DFT results

According to r2SCAN+rVV10, a surface O atom (bonded to 2 Hf, and to Hf of the adsorbate; 0.1 Å above the adsorbate-free surface's top heavy atom) beside intact adsorbed Hf(NEtMe)4 on pristine (-111) facet of m-HfO2 (0.76 nm⁻² coverage) has a shortest O–Hf bond of 2.06 Å, an O-Hf bond length (max) of 2.16 Å and an oxygen–hafnium bond distance to the adsorbate of 2.15 Å.